{"compound": "AgBiBrCs2I5", "space_group": "I4mm", "method": "r²SCAN", "remark": "doubtful: the cell and its end members may not have kept one structure", "ΔE_mix vs. Fm-3m Cs2AgBiBr6 and Fm-3m Cs2AgBiI6 [meV/atom]": 4.703}